Calculated properties

Calculations on a Cl atom (in Cl2H2NZr; bonded to Zr; one of 2 alike) of the adsorbed product of the step O-ZrCl3* + NH3 → O-ZrCl2(NH2)* + HCl (earlier: ZrCl4 binds at O-H and loses Cl as HCl) on OH-terminated α-cristobalite SiO2(101) bearing 4.9 single Si–OH groups per square nanometer (0.61 nm⁻² coverage) with PBEsol ΔSCF on r²SCAN+rVV10 geometries (remark: its lab check passed, but had no case like this; the product may have lower forms) yield a core-level Cl 2p3/2 binding energy (from the vacuum level of the adsorbate-free surface, calibrated to one measured line) of 204.72 eV.
With PBEsol ΔSCF on r²SCAN+rVV10 geometries, we obtain for a surface Cl atom (bonded to Si, and to Hf of the adsorbate; 0.1 Å below the adsorbate-free surface's top heavy atom; one of 2 alike) beside intact adsorbed HfF4 on Cl-terminated Si(100)-(2×1) (one Cl per dimer atom) (0.85 nm⁻² coverage) (remark: its lab check passed, but had no case like this; at best metastable, as a reacted form is lower) a core-level Cl 2p3/2 binding energy (from the vacuum level of the adsorbate-free surface, calibrated to one measured line) of 204.91 eV.